DFT results

Formula	Symmetry	Case	measured	Method	Result
Ba4GeSiO4	Pmn21	temperature: 1600	-	PET-MAD	average coefficient of linear thermal expansion between 300 K and 1600 K from MD simulations using a universal machine-learning potential 28.1 10⁻⁶/K; max-to-min spread Δα of the unit-cell axial expansivities between 300 and 1600 K in MD simulations using a universal potential 62.8 10⁻⁶/K
TiMnO4	No. 65	-	-	r²SCAN+U	shear modulus μ 124 GPa; Young's modulus 318 GPa
CdTl2Te4	No. 82	-	-	r²SCAN+rVV10	density 6.81 g/cm3; formation energy with respect to competing phases 81 meV per atom; cohesion energy 2.52 eV/atom
TiCrNi2O6	No. 146	-	-	DFT (r2SCAN)	splitting between majority- and minority-spin CBMs 1.53 eV
beta-cristobalite aluminium phosphate	-	-	AlPO4 (phase not stated): density = 2.56 g/cm³ (296 K)	DFT-PBE	density 1.88 g/cm3; formation energy with respect to competing phases 16 meV per atom; cohesion energy 5.85 eV/atom
Ruddlesden-Popper cesium tetrachlorocadmate	-	-	-	r²SCAN+rVV10	density 3.74 g/cm3; formation energy with respect to competing phases -2 meV per atom; cohesion energy 3.17 eV/atom
LiMgAlF6	P312	-	-	DFT (r2SCAN)	computed band gap 8.91 eV
sodium hexachloroniobate	No. 149	-	-	r²SCAN+rVV10	formation energy from the elements -1.71 eV/atom
strontium bromide	No. 12	-	SrBr2 (P4/n): cohesive energy = 3.83 eV per atom (heats of formation); SrBr2 (tetragonal, P4/n): density = 4.216 g/cm³ (298 K)	DFT (r2SCAN)	density 3.84 g/cm3; cohesion energy 3.89 eV/atom
YHf2Ir3	P4/mmm	-	-	DFT (r2SCAN)	total magnetic moment per atom 0.00 μB per atom
Ca3GaAs3	Pnma	-	density = 4.02 g/cm³ (orthorhombic, calculated from X-ray cell)	r²SCAN+rVV10	density 4.06 g/cm3; formation energy with respect to competing phases -21 meV per atom; cohesion energy 3.90 eV/atom
perovskite RhCaO3	-	double counting: following, kelvin: 600	-	PBEsol+DMFT at 600 K, paramagnetic	DMFT-calculated electronic gap of the paramagnet 0.0 eV; mass renormalisation factor within DMFT 1.6; Sommerfeld parameter γ per f.u. in dynamical mean-field theory (DMFT) 27.7 mJ/(mol K²); largest persistent on-site moment along one axis in the paramagnetic DMFT solution 0.5 μB; largest DMFT instantaneous local moment m_inst along the spin quantisation axis 1.41 μB